DFT (PBEsol) run on HfZrCN (space group R3m), neutral hydrogen in an interstitial position (H_i), 28-atom host supercell finished: density of states N(E) averaged over approximately E_F ± 0.4 eV = 0.224 states/eV per atom
PBE+D4 run on GaAl5As6 (space group C2/m), neutral Ga-on-Al antisite (site 3 of 3), 36-atom cell finished: density of states N(E) averaged over approximately E_F ± 0.4 eV = 0.294 states/eV per atom
r2SCAN meta-GGA run on AgAl (space group Pm) finished: density of states N(E) averaged over approximately E_F ± 0.4 eV = 0.286 states/eV per atom
vdW-DF-cx run on B2NAs (space group C2/m), carbon replacing nitrogen (CN), 25% C doping finished: density of states N(E) averaged over approximately E_F ± 0.4 eV = 0.161 states/eV per atom